Calculated properties

We ran SOGGA on Lu4PAsBiSb (P2/m) and found that its cell volume per atom is 24.0 Å³ per atom.

We ran r²SCAN on ordered W0.25Mo0.75N (P-3m1) and found that its unit cell dimension a is 2.842 Å, its length of lattice vector c is 11.45 Å, its volumetric mass density is 10.94 g/cm³ and its average distance from each atom to its closest neighbor is 2.159 Å.

We ran r²SCAN on rock salt MgSe and found that its transverse elastic wave velocity in the polycrystal is 3.342 km s⁻¹ and its Debye temperature from elastic constants is 402.8 K.

We ran RS-DDH on half-Heusler TiPtGe (F-43m) (-1.6% biaxial strain in the (001) plane) and found that its theoretical energy gap is 1.19 eV.

We ran r2SCAN+SOC on In2GaTe2Se (P-3m1) and found that its cell volume per atom is 26.9 Å³ per atom.

We ran r²SCAN on SrAgBr6 (P-1) and found that its N(E) within ~0.4 eV of E_F is 0.320 states/eV per atom.

We ran r²SCAN on GeSn3Te3Se (Amm2) and found that its cell volume per atom is 30.7 Å³ per atom.

When Zr3S3SeTe2 (Cm) (-3% biaxial strain in the (001) plane) is calculated with optPBE-vdW, the E_strained − E_unstrained is 21.19 meV per atom and the average in-plane stress (σ_xx + σ_yy)/2 (tensile > 0) is -4.091 GPa.

We ran PBE0+SOC on Zn2TiSnO6 (R3) (on the lattice of Zn2TiGeO6) (remark: without LO-TO splitting) and found that its ω_max(Γ) is 840 1/cm.

We ran HSEsol on VSnS2Se2 (P-3m1) (+2% biaxial strain in the (0001) plane) and found that its magnetic moment per atom is 0.17 μB per atom.

When NaLiAg2HfS4 (P-42m) is calculated with GGA-PBEsol, the bulk modulus B_0 is 32 GPa.

We ran r2SCAN+SOC on BaPt3B2 (P6/mmm) (on the lattice of BaRh3B2) and found that its N(E) within ~0.2 eV of E_F is 0.521 states/eV per atom.